[a mean-field microkinetic model on rev-vdW-DF2 (worse than guessing on published processes)] thermal ALD of Rh on Rh(100) from Rh(EtCp)(chd), then O2, doses: 10 Pa for 2 s then 100 Pa for 10 s, with 5 s purges, chd: 1,3-cyclohexadiene (remark: this model missed its lab check; the model has no sink for the precursor's carbon, so any that stays limits growth; no sign that the precursor is stable; saturation is unsure, as dense layers rebuild the surface; the precursor may go on decomposing, so the real window may end far lower; the film may be impure): upper edge of the ALD window within the scanned range of 50 to 400 °C = 400 °C
[PBEsol on HSE06 geometries] HZO (HfZrO4) (Pc, no. 7), lanthanum-on-hafnium substitution paired with an oxygen vacancy, polar orthorhombic phase, Hf and Zr in alternate (001) planes, charge -2, spin 1/2, on the O site with 2 Hf and 1 Zr at a mean 2.11 Å, about C1 symmetry, nucleus: La with 7 O at 2.33 to 2.89 Å, part of the defect, 3.53 Å from the atom with the most spin: atomic spin population (Voronoi partitioning) = 0.112 electrons
[B3LYP-D4/C-PCM] first transition state in the aqueous oxidation of the Si-H bond of Si(GeH3)3-H (a cluster model of SiGe) by H2O2 with F⁻, 3 further explicit waters, etchant at 1 mol/L, its parts already together, multistep oxidation; at this point: Si-F forms: Si(central)–H(leaving) bond length = 1.481 Å, magnitude of the imaginary frequency ν‡ = 104 cm-1, incipient Si–F bond length = 2.151 Å, angle between the incoming and leaving groups at the reaction center = 81 degrees
[PBEsol + non-self-consistent spin-orbit coupling on rescaled r2SCAN geometries] trigonal ditantalum nitride (Ta2N) (P-3m1, no. 164), unsupported (01-11) film with a thickness of 1.87 nm, made, slab of 24 atomic layers cleaved to leave Ta 0.18 Å above the underlying N plane on each face: density of states at the Fermi level = 0.559 states/(eV atom)
[r2SCAN-D4/SMD//B3LYP-D4] aqueous-phase oxidation of SiH2(GeH3)-GeH3 (a cluster representing SiGe) at the Si-Ge bond by the HO2⁻ ion, 1 extra explicit H2O, etchant concentration 1 mol/L, multi-step oxidative route (remark: this method missed its lab check; the change with temperature is unreliable; with so few waters the barrier may be far off; ωB97M-V's barriers for Ge and SiGe are far above those from measured etch rates): base-10 logarithm of the per-bond Eyring rate in s⁻¹ at 80 °C and an etchant concentration of 1 mol L⁻¹ = 7.0
[DFT (r2SCAN)] tetragonal tungsten disilicide (WSi2) (I4/mmm, no. 139), S at a vacancy trap on the W sublattice, nearest neighbors of S: 5 Si: Bader charge on S = -1.56 e, sulfur atomic volume V from Bader partitioning = 17.0 Å3
[r2SCAN+rVV10] β-Si3N4(0001) (NH2: 6.0/nm², NH: 6.0/nm²), reaction Si-N-H* + TaCl5 → Si-N-TaCl4* + HCl (next cycle's ligand exchange; following N-H* + SiCl4 → N-SiCl3* + HCl and then N-SiCl3* + NH3 → N-SiCl2(NH2)* + HCl and then N-SiCl2(NH2)* + NH3 → N-SiCl(NH2)2* + HCl and then N-SiCl(NH2)2* + NH3 → N-Si(NH2)3* + HCl; the grafted Si is bonded to one NH of the surface), lateral cell size 1.50 nm² (remark: this method missed its lab check on barriers; a higher saddle may lie on the way): ΔE‡ relative to the adsorbed reactants = 1.05 eV, transition-state energy relative to the separated reactants = -0.80 eV, backward barrier from an intermediate = 0.41 eV, overall barrier for reaction and desorption, taken as the largest uphill energy difference from any earlier to any later state = 1.19 eV
[HSE06 on r2SCAN+rVV10 geometries] polar orthorhombic (Pca21) ZrO2 with Ba on 6.25% of the cation sites and Nb on 12.5% of the cation sites, cell relaxed to zero stress, single Zr26Nb4Ba2O64 SQS, lowest-energy polarization inversion path found with no imposed uniformity, 32 f.u. (remark: not checked against measurements): polarization reversal barrier = 0.8 meV per formula unit